DFT results

DFT-r2SCAN gives Gd2O2Te [I4/mmm] a largest local magnetic moment (spin contribution) of 6.754 μ_B.

DFT-r2SCAN predicts that CdZnSe2 [P63mc] (+3% biaxial strain in the (0001) plane) has a V/N of 26.6 Å3/atom.